Simulation summary

orthorhombic HfSiO₄ (Cmmm), Ag atom occupying a Si lattice site, 1 in 4 / PBEsol / substitutional energy: 8.29 eV
CdI2-type HfS₂, P atom occupying a S lattice site, 1 in 18 / SCAN (remark: doubtful: it includes the strain energy of another functional's geometry) / substitutional energy: 3.00 eV
Y2Sc3In2N7 (Imm2), Pb substituting for In (site 1 of 2), 1 in 4 / PBE / substitutional energy: 1.96 eV
rhombohedral CdSiH₆ (R-3), Ga atom occupying a Si lattice site, 1 in 4 / PBE (remark: doubtful) / substitutional energy: 1.16 eV
MoSeTe (P-6m2), Bi substituting for Se, 1 in 8 / LDA (remark: doubtful: it includes the strain energy of another functional's geometry) / substitutional energy: 1.95 eV
tetragonal Pb₂SSe (P4mm), Sn atom occupying a Pb lattice site (next to 2 S and 4 Se), 1 in 16 / optB86b-vdW (remark: doubtful: it includes the strain energy of another functional's geometry) / substitutional energy: 0.20 eV
monoclinic Ge₃Si (C2/m), In atom occupying a Si lattice site, under +1% of biaxial strain in the (11-20) plane, 1 in 8 / PBE (remark: doubtful: it includes the strain energy of another functional's geometry) / substitutional energy: 0.84 eV
monoclinic Bi₄S₃Te₃ (Cm), Cl atom occupying a S lattice site (site 1 of 3), 1 in 9 / PBE+D3(BJ) / substitutional energy: -0.13 eV